- Ca2VO4 (space group I-42d), spins ferromagnetic: r2SCAN effective mass of electrons 2.10 m0
- Br2 Cl4 Se1 Tl2 (space group I4/mmm, tetragonal), -1.5% biaxial strain in the (001) plane: PBEsol effective mass of electrons 0.43 m0
- C10H10Br2CdN6O2 (space group P-1, triclinic): HSE06+D3(BJ) (remark: doubtful) effective mass of electrons 4.62 m0
- C4H6Se2 (space group Fdd2): r2SCAN+D3(BJ) effective mass of electrons 1.11 m0
- Mg1 Se4 Zn3 (space group Cc, monoclinic): BLYP+U+D4 effective mass of electrons 0.13 m0
- I1 O1 Y1 (space group R-3m, rhombohedral), +1.2% biaxial strain in the (0001) plane: LDA effective mass of electrons 1.28 m0
- Cd3Zn2Se3Te2 (space group Cm), -1.5% uniaxial strain along [100]: PBEsol effective mass of electrons 0.06 m0
- K2Li2HfS4 (space group C2/m): MGGAC (remark: doubtful) effective mass of electrons 0.60 m0
- Hf2 O8 Ti1 Zr1 (space group C2/m, monoclinic): r2SCAN (remark: doubtful) effective mass of electrons 1.19 m0
- Ge4 Se1 Te3 (space group Cm, monoclinic): PBEsol effective mass of electrons 0.18 m0
- Ba1 Br2 O6 (space group C2/c, monoclinic): AM05 (remark: doubtful) effective mass of electrons 1.28 m0
- Ba2BiTaO6 (space group R-3): LDA (remark: doubtful: the cell's symmetry or starting geometry may have kept it from a lower structure) effective mass of electrons 0.47 m0
- α-CF4: HSE06+D3 effective mass of electrons 0.67 m0
- Br4 Cl2 Cs1 Li1 Te1 (space group C2, monoclinic): r2SCAN effective mass of electrons 1.73 m0
- S12 W1 Y6 (space group R-3, rhombohedral), -2.4% biaxial strain in the (0001) plane, other dimensions held: PBEsol effective mass of electrons 0.59 m0
- In2Al4P5Sb (space group P3m1): SCAN effective mass of electrons 0.37 m0